- monoclinic PtSeTe (C2/m): DFT-PBEsol density of states within about 0.2 eV of the Fermi energy 0.389 states/eV per atom
- Nb2CuZn3 (P63/mmc), (10-10) surface, 8.7 Å film: DFT-PBEsol density of states within about 0.2 eV of the Fermi energy 0.622 states/eV per atom
- trigonal Y-Ga-Al compound YGa3Al2 (P-3m1): vdW-DF-C09 density of states within about 0.2 eV of the Fermi energy 0.211 states/eV per atom
- trigonal lithium niobium fluoride Li2NbF6(10-10) (P-31m), film 8.6 angstroms in thickness: hybrid DFT (HSE06) density of states within about 0.2 eV of the Fermi energy 0.544 states/eV per atom
- orthorhombic vanadium hafnium molybdenum oxide V2HfMoO8(100) (Cmm2), film 9.8 angstroms in thickness: DFT (r2SCAN) density of states within about 0.2 eV of the Fermi energy 0.171 states/eV per atom, near-E_F spin polarization 91.79 %, highest spin magnetic moment among all atomic sites 1.808 Bohr magnetons
- KScRu2O6 (Imm2), (100) surface, 5.6 Å film: BEEF-vdW density of states within about 0.2 eV of the Fermi energy 0.567 states/eV per atom, near-E_F spin polarization -23.16 %, highest spin magnetic moment among all atomic sites 1.318 Bohr magnetons
- orthorhombic La-Cu-In compound LaCuIn2(001) (Cmcm), film 10.9 angstroms in thickness: hybrid DFT (HSE06) density of states within about 0.2 eV of the Fermi energy 0.538 states/eV per atom
- monoclinic Y-Cu-In compound Y4CuIn(110) (P21/m), film 8.3 angstroms in thickness: r2SCAN+SOC density of states within about 0.2 eV of the Fermi energy 0.905 states/eV per atom
- tetragonal tin zinc antimonide SnZn2Sb2(100) (I4cm), film 16.6 angstroms in thickness: hybrid DFT (HSE06) density of states within about 0.2 eV of the Fermi energy 0.184 states/eV per atom
- hexagonal manganese germanide MnGe(10-11) (P6/mmm), film 10.8 angstroms in thickness: DFT (LDA) density of states within about 0.2 eV of the Fermi energy 0.747 states/eV per atom, near-E_F spin polarization -10.35 %, highest spin magnetic moment among all atomic sites 3.641 Bohr magnetons
- rhombohedral Sr-Ni-Cu compound SrNiCu2(11-20) (R3m), film 8.2 angstroms in thickness: DFT (r2SCAN) density of states within about 0.2 eV of the Fermi energy 0.451 states/eV per atom
- Co-Ni compound Co5Ni2, (001)-oriented film, parent-cubic {210} orientation, thickness of about 11 Å, with replacement of the outermost cobalt by copper: DFT (r2SCAN) density of states within about 0.2 eV of the Fermi energy 0.848 states/eV per atom, near-E_F spin polarization -65.08 %, highest spin magnetic moment among all atomic sites 1.994 Bohr magnetons
- Mn3B2 (P4/mbm): DFT (r2SCAN) density of states within about 0.2 eV of the Fermi energy 0.539 states/eV per atom, near-E_F spin polarization 48.62 %, highest spin magnetic moment among all atomic sites 2.076 Bohr magnetons
- monoclinic Pt-Au-Ag compound Pt2Au3Ag2 (C2/m): r2SCAN+SOC density of states within about 0.2 eV of the Fermi energy 0.397 states/eV per atom
- CoPt2Pd (R-3m): DFT (r2SCAN) density of states within about 0.2 eV of the Fermi energy 0.870 states/eV per atom, mean carrier speed at the Fermi energy 4.609 10⁵ m/s, near-E_F spin polarization -48.69 %, highest spin magnetic moment among all atomic sites 2.167 Bohr magnetons
- lanthanum platinum telluride La3PtTe2, (100)-oriented film, approximately 9 Å thick, indexed in the unit cell of the ordered structure: DFT-PBEsol density of states within about 0.2 eV of the Fermi energy 0.918 states/eV per atom
- hexagonal V-Al compound VAl5(10-10) (P6322), film 12.6 angstroms in thickness: r2SCAN+D3(BJ) (remark: doubtful) density of states within about 0.2 eV of the Fermi energy 0.391 states/eV per atom, near-E_F spin polarization -4.31 %, highest spin magnetic moment among all atomic sites 2.490 Bohr magnetons
- cubic Hf-Pd-Ag-In compound HfPdAgIn(110) (F-43m), film 9.3 angstroms in thickness: DFT-PBEsol density of states within about 0.2 eV of the Fermi energy 0.681 states/eV per atom
- monoclinic Hf-Ti-In compound Hf2Ti4In3(100) (C2/m), film 13.8 angstroms in thickness: DFT-PBEsol density of states within about 0.2 eV of the Fermi energy 1.011 states/eV per atom
- ScMnPt2 (I4/mmm), (100) surface, 8.2 Å film: TM density of states within about 0.2 eV of the Fermi energy 0.646 states/eV per atom, near-E_F spin polarization -8.20 %, highest spin magnetic moment among all atomic sites 4.202 Bohr magnetons
- tetragonal strontium silver zinc silicide SrAgZnSi2(100) (I-4m2), film 8.5 angstroms in thickness: OFR2 density of states within about 0.2 eV of the Fermi energy 0.364 states/eV per atom
- hP6-WB2(10-10), film 5.0 angstroms in thickness: DFT-PBEsol density of states within about 0.2 eV of the Fermi energy 0.471 states/eV per atom
- orthorhombic Sc-Co-In compound Sc5Co2In4(100) (Pbam), film 11.2 angstroms in thickness: DFT (r2SCAN) density of states within about 0.2 eV of the Fermi energy 0.626 states/eV per atom
- ScHfZr2 (Pnma), (001) surface, 6.4 Å film: hybrid DFT (HSE06) density of states within about 0.2 eV of the Fermi energy 0.821 states/eV per atom
- tetragonal Sr-Pt-Ga-Al compound SrPt2GaAl(100) (I-4m2), film 4.2 angstroms in thickness: WC (remark: doubtful) density of states within about 0.2 eV of the Fermi energy 0.618 states/eV per atom
- Y-Zr-Ga compound YZr2Ga, (110)-oriented film, roughly 8 angstroms thick, using the ordered phase's crystallographic axes, outermost zirconium atoms replaced by hafnium: DFT (r2SCAN) density of states within about 0.2 eV of the Fermi energy 1.011 states/eV per atom
- trigonal Mg-Y-In compound Mg2Y3In(11-20) (P-3m1), film 10.6 angstroms in thickness: r2SCAN+SOC density of states within about 0.2 eV of the Fermi energy 1.077 states/eV per atom
- monoclinic Pd-Ag compound Pd5Ag2(110) (C2/c), film 9.0 angstroms in thickness: vdW-DF3-opt1 density of states within about 0.2 eV of the Fermi energy 1.481 states/eV per atom
- tetragonal titanium tantalum antimonide TiTaSb(001) (I4/mmm), film 7.1 angstroms in thickness: r2SCAN+SOC density of states within about 0.2 eV of the Fermi energy 0.654 states/eV per atom
- La2Pt2SbP (P3m1): DFT (r2SCAN) density of states within about 0.2 eV of the Fermi energy 0.382 states/eV per atom
- orthorhombic Fe-Co compound FeCo5(010) (Cmmm), film 21.0 angstroms in thickness: hybrid DFT (HSE06) density of states within about 0.2 eV of the Fermi energy 0.377 states/eV per atom, near-E_F spin polarization -39.96 %, highest spin magnetic moment among all atomic sites 3.289 Bohr magnetons
- LaIrRhSnP (P4/nmm), (100) surface, 4.1 Å film: DFT-PBEsol density of states within about 0.2 eV of the Fermi energy 0.644 states/eV per atom